{"compound": "orthorhombic SrPdPb", "space_group": "Pnma", "method": "DFT (r2SCAN)", "formation energy [eV/atom]": -0.68}
{"compound": "trigonal GaAlN2", "space_group": "P3m1", "method": "DFT (r2SCAN)", "formation energy [eV/atom]": -1.13}
{"compound": "orthorhombic Sc6CdTe2", "space_group": "Pnma", "method": "DFT (PBEsol)", "formation energy [eV/atom]": -0.64}
{"compound": "orthorhombic Y4Ni3Ge", "space_group": "Pmm2", "method": "DFT (r2SCAN)", "formation energy [eV/atom]": -0.53}